First-principles data

DFT-PBE predicts that spinel cadmium ferrite [Fd-3m, #227] has a computed electronic band gap of 0.00 eV. Experimentally, it has a band gap of 2.3 eV (n-type electrode).